Computed values

Formula  Symmetry  Case  Functional  Root-mean-square displacement of O along one axis at 0 K by HSE06 [Å]  Root-mean-square displacement of O along one axis at 298 K by HSE06 [Å]
ilmenite-type MgGeO₃  No. 148  element: O  harmonic phonons in HSE06 (as a correction to r2SCAN's)  0.0494  0.064